First-principles data

Formula & Symmetry & System & Theory & Remark & Result & lab value \\
\hline
CNNbTa & #160 & neutral N vacancy (V$_{N}$), 28-atom cell, chemical potentials of the pure elements & PET-OMAD-S (machine-learned potential) & - & E$_{form}$ 1.76 eV & - \\
CHfN$_2$Ti$_2$(010) surface & #44 & film thickness 4.3 Å & PET-MAD-S 1.6 (machine-learned potential) & - & surface energy γ 1.77 J m⁻² & - \\
MgO$_3$Zn$_2$ & #164 & Al incorporated on the Mg sublattice (Al$_{Mg}$), biaxial ε$_∥$ = +3% in (0001) ({111} in cubic indices), 1/4 substitution & RPBE & doubtful: it includes the strain energy of another functional's geometry & substitutional energy 1.07 eV & - \\
Al$_3$Cu$_2$(0001) surface & #164 & film thickness 15.0 Å & PW91 & - & work function φ 4.26 eV & - \\
CdGaInS$_4$ & #40 & - & r²SCAN+D3(BJ) & doubtful: it includes the strain energy of another functional's geometry & E$_{form}$ -0.85 eV per atom & - \\
Al$_2$Si$_2$Y & #164 & - & WC & - & electronic density of states at the Fermi level N(E$_F$) 0.317 states/eV per atom & - \\
Zr & - & (111) film, about 10 Å thick & RPBE & - & average DOS within approximately ±0.2 eV of the Fermi level 1.755 states/eV per atom & - \\
Al$_4$As$_3$Sb & #38 & Ge incorporated on the Sb sublattice (Ge$_{Sb}$), dopant: Ge, 16.7% & PBE+D3(BJ) & - & calculated widest band gap in the vicinity of the Fermi level 0.565 eV; calculated E$_{LUMO}$ − E$_{HOMO}$ 0.000 eV & - \\
AlNbO$_4$ & #30 & - & DFT-PBEsol & - & calculated minimum direct band gap 3.348 eV & - \\
GaP & - & (0001) slab, thickness of about 13 Å, with substitution of the outermost Ga by In & revPBE & - & average DOS within approximately ±0.2 eV of the Fermi level 0.558 states/eV per atom & - \\
InN$_2$Sc(010) surface & #8 & film thickness 3.5 Å & DFT-PBEsol & - & calculated E$_{gap}$ 1.36 eV & - \\
MnBi & P63/mmc & - & WC & - & E$_{form}$ 0.28 eV per atom & formation enthalpy = -20.1 kJ/mol (NiAs type, 298 K) \\
ClLi & #71 & Zn incorporated on the Li sublattice (Zn$_{Li}$), +1.5% biaxial strain in the (110) plane, 1/27 doping & DFT-PBEsol & - & total magnetization of the cell 1 μB; largest single-site spin moment (m$_{max}$) 0.371 μB & - \\
MoN$_2$V(11$\bar{2}$0) surface & #187 & film thickness 4.2 Å & DFT-r2SCAN & - & surface energy γ 2.66 J m⁻² & - \\
alpha-Ga$_2$O$_3$(0001) surface & #167 & film thickness 6.7 Å & r²SCAN+rVV10 & - & E$_{vac}$ − E$_{CBM}$ 3.62 eV & Ga2O3 (C2/m): electron affinity = 4 eV \\
m-HfO$_2$(001) surface & - & film thickness 13.1 Å & HSE06@PBE & - & E$_{vac}$ − E$_{CBM}$ 2.76 eV & HfO2 (phase not stated): electron affinity = 2.7 eV \\